Computed values

We ran r2SCAN+rVV10 shifted to the HSE06 gap on C18H12BrN5O (P-1, no. 2) and found that its direct absorption edge (α = 1 μm⁻¹) is 4.18 eV, its computed onset energy in excess of the band gap Eg is 0.06 eV, its direct absorption edge (α = 10 μm⁻¹) is 4.21 eV, its direct optical absorption coefficient α at λ = 589 nm is 0.00 per μm and its η_max of an ideal 0.5 μm thick solar cell (direct transitions only) is 0.0 %.

We ran r2SCAN+U shifted to the HSE06 gap on LiSrUBr6 (P-31c, no. 163) and found that its direct absorption edge (α = 1 μm⁻¹) is 3.25 eV, its computed onset energy in excess of the band gap Eg is 0.02 eV, its direct absorption edge (α = 10 μm⁻¹) is 3.57 eV, its direct optical absorption coefficient α at λ = 589 nm is 0.00 per μm and its η_max of an ideal 0.5 μm thick solar cell (direct transitions only) is 2.4 %.

We ran r2SCAN+rVV10 shifted to the HSE06 gap on RbMgScSe3 (P2_1/m, no. 11) and found that its direct absorption edge (α = 1 μm⁻¹) is 3.20 eV, its computed onset energy in excess of the band gap Eg is 0.44 eV, its direct absorption edge (α = 10 μm⁻¹) is 3.39 eV, its direct optical absorption coefficient α at λ = 589 nm is 0.00 per μm and its η_max of an ideal 0.5 μm thick solar cell (direct transitions only) is 2.5 %.

When gallium tantalate (I4_1md, no. 109) is calculated with r2SCAN shifted to the HSE06 gap, the direct absorption edge (α = 1 μm⁻¹) is 4.92 eV, the computed onset energy in excess of the band gap Eg is 0.88 eV, the direct absorption edge (α = 10 μm⁻¹) is 5.70 eV, the direct optical absorption coefficient α at λ = 589 nm is 0.00 per μm and the η_max of an ideal 0.5 μm thick solar cell (direct transitions only) is 0.0 %.